Computed values

## an intermediate of the gas-phase ligand exchange WOF4 + Al(CH3)2Cl → WOClF3 + Al(CH3)2F, singlet, with both the old and the new bonds
PW6B95-D3(BJ)//ωB97X-D3(BJ) results
remark: not checked against measurements
ΔH(298 K) relative to separated reactants: -105.4 kJ mol⁻¹

## pre-reaction complex of the gas-phase protolysis HfF4 + (CH3)2NNH2 → Hf(CH3N(CH3)NH)F3 + HF, in the singlet electronic state
PW6B95-D3(BJ)//ωB97X-D3(BJ) results
remark: not checked against measurements
ΔH(298 K) relative to separated reactants: -113.2 kJ mol⁻¹